Simulation summary

When Ga-site-doped GaN (P63mc, [Ti]/([Ti]+[Ga]) = 2.78%, N_Ti = 1.2×10²¹ cm⁻³) (neutral-dopant supercell, cell held at the pristine r2SCAN lattice, mirror-only site symmetry, spin-orbit coupling omitted) is calculated with r2SCAN (remark: not checked against measurements; another form is close in energy, and other methods may prefer it; dopant states pin the Fermi level, so the carrier count is an estimate), the mean energy of the second-lowest majority-spin Ti d level in the conduction band (above the valence band edge) is 3.54 eV, the bottom of the second-lowest majority-spin Ti d level in the conduction band (above the valence band edge) is 3.47 eV, the top of the second-lowest majority-spin Ti d level in the conduction band (above the valence band edge) is 3.58 eV, the filling of the second-lowest majority-spin Ti d level in the conduction band is 0.0 % and the share on Ti of the second-lowest majority-spin Ti d level in the conduction band is 79 %.